Calculated properties

According to a mean-field microkinetic model on rev-vdW-DF2 (worse than guessing on published processes), thermal ALD of Ti₅Si₃ on Si/Ti-terminated Ti₅Si₃(0001) using TiCl₄ and then SiH₃CH₃ (doses: 10 Pa for 2 s then 100 Pa for 10 s, with 5 s purges) (remark: this model missed its lab check; saturation is unsure, as dense layers rebuild the surface; no growth of Ti5Si3, with solid SiC favoured; that may be false, as this functional puts deposition too far uphill) has a net Si growth per cycle at 300 °C of 0.00 atoms/nm², a net Ti growth per cycle at 300 °C of 0.00 atoms/nm², a net Si growth per cycle at 400 °C of 0.00 atoms/nm² and a net Ti growth per cycle at 400 °C of 0.00 atoms/nm².
At the level of a mean-field microkinetic model on optB88-vdW//rev-vdW-DF2 (worse than guessing on published processes), thermal ALD of TiSi2 on Si-terminated C49-TiSi2(021) (axes a < c < b) from Ti(N(CH3)2)2Cl2, then SiH3CH3 (doses: 10 Pa for 2 s then 100 Pa for 10 s, with 5 s purges) (remark: this model missed its lab check; growth from the precursor alone may be false; the model has no sink for the precursor's carbon, so any that stays limits growth; saturation is unsure, as dense layers rebuild the surface; no growth of TiSi2, with solid C favoured; that may be false, as this functional puts deposition too far uphill; the precursor alone deposits more if its residues can form a compound) shows a net Si growth per cycle at 300 °C of 0.00 atoms/nm², a net Ti growth per cycle at 300 °C of 0.00 atoms/nm², a net Si growth per cycle at 400 °C of 0.00 atoms/nm² and a net Ti growth per cycle at 400 °C of 0.00 atoms/nm².
According to a mean-field microkinetic model on r2SCAN+rVV10//rev-vdW-DF2 (worse than guessing on published processes), three-step thermal ALD of TaSi₂ with Ta(CH₃O)₅, Si₂Cl₆ and H₂ pulses, in that order, on Si-terminated TaSi₂(10-12) (doses: 10 Pa for 2 s then 100 Pa for 10 s then 100 Pa for 10 s, with 5 s purges) (remark: this model missed its lab check; growth from the precursor alone may be false; the model has no sink for the precursor's carbon, so any that stays limits growth; saturation is unsure, as dense layers rebuild the surface; no growth of TaSi2, with solid SiO2 favoured; that may be false, as this functional puts deposition too far uphill; not yet steady) has a net Si growth per cycle at 400 °C of 0.019 atoms/nm² and a net Ta growth per cycle at 400 °C of 0.0094 atoms/nm².
At the level of a mean-field microkinetic model on RPBE//rev-vdW-DF2 (worse than guessing on published processes), thermal ALD of CoSi on Co/Si-terminated CoSi(100) from CoCl2, then SiHCl3, then H2 (doses: 10 Pa for 2 s then 100 Pa for 10 s then 100 Pa for 10 s, with 5 s purges) (remark: this model missed its lab check; growth may be false or begin too cold, as the functionals may put it too far downhill; growth from the precursor alone may be false; some by-products' volatility is assumed; self-limited growth, off the film's composition) shows a net Si growth per cycle at 100 °C of 0.011 atoms/nm².
According to a mean-field microkinetic model on RPBE//rev-vdW-DF2 (worse than guessing on published processes), three-step thermal ALD of Mo₃Si with MoF₅, SiCl₄ and H₂ pulses, in that order, on Si-terminated Mo₃Si(110) (doses: 10 Pa for 2 s then 100 Pa for 10 s then 100 Pa for 10 s, with 5 s purges) (remark: this model missed its lab check; saturation is unsure, as dense layers rebuild the surface; etching; that may be false, as this functional puts deposition too far uphill; etching may be this functional's error) has a net Si growth per cycle at 400 °C of -1.0 atoms/nm².
At the level of a mean-field microkinetic model on optB88-vdW//rev-vdW-DF2 (worse than guessing on published processes), thermal ALD of ZrSi2 on Si-terminated ZrSi2(021) (axes c < a < b) from Zr(CH3O)(MeCp)2(CH3), then Si2Cl6, then H2 (doses: 10 Pa for 2 s then 100 Pa for 10 s then 100 Pa for 10 s, with 5 s purges) (remark: this model missed its lab check; the model has no sink for the precursor's carbon, so any that stays limits growth; saturation is unsure, as dense layers rebuild the surface; no growth of ZrSi2, with solid ZrO2 favoured; that may be false, as this functional puts deposition too far uphill) shows a net Si growth per cycle at 200 °C of 0.0063 atoms/nm², a net Zr growth per cycle at 200 °C of 0.00 atoms/nm², a net Si growth per cycle at 400 °C of 0.00 atoms/nm² and a net Zr growth per cycle at 400 °C of 0.00 atoms/nm².
According to a mean-field microkinetic model on r2SCAN+rVV10//rev-vdW-DF2 (worse than guessing on published processes), thermal ALD of WSi₂ on Si-terminated tetragonal WSi₂(112) using WOCl₄, SiH₄ and H₂ in sequence (doses: 10 Pa for 2 s then 100 Pa for 10 s then 100 Pa for 10 s, with 5 s purges) (remark: this model missed its lab check; some by-products' volatility is assumed; saturation is unsure, as dense layers rebuild the surface; no growth of WSi2, with solid SiO2 favoured; that may be false, as this functional puts deposition too far uphill) has a net Si growth per cycle at 200 °C of 0.00 atoms/nm² and a net W growth per cycle at 200 °C of 0.00 atoms/nm².